{"formula": "Si (elemental silicon)", "case": "Ge at a substitutional site paired with a single vacancy, charge -1, spin 3/2, about C3v symmetry, nucleus: Si with 4 Si at 2.36 to 2.37 Å, 3.94 Å from the atom with the most spin, mean of 3 alike", "xc": "HSE06", "remark": "the ground state is unsure; the isotropic part lacks core polarization", "²⁹Si HFC Axx (principal value of smallest magnitude) [MHz]": -7.42, "²⁹Si A-tensor principal component of second-largest magnitude [MHz]": -7.67, "largest-magnitude principal value of the ²⁹Si hyperfine tensor [MHz]": -11.9}
{"formula": "4H-SiC", "sg": "P63mc", "case": "Al on Si's site next to a vacancy of C, 4H polytype, charge -2, spin 1/2, on the hexagonal site of Si and the quasi-cubic site of C, about Cs symmetry, nucleus: Si with 3 C at 1.90 to 1.94 Å, with the most spin, mean of 2 alike", "xc": "HSE06", "remark": "the isotropic part lacks core polarization", "²⁹Si HFC Axx (principal value of smallest magnitude) [MHz]": -313, "²⁹Si A-tensor principal component of second-largest magnitude [MHz]": -319, "largest-magnitude principal value of the ²⁹Si hyperfine tensor [MHz]": -408}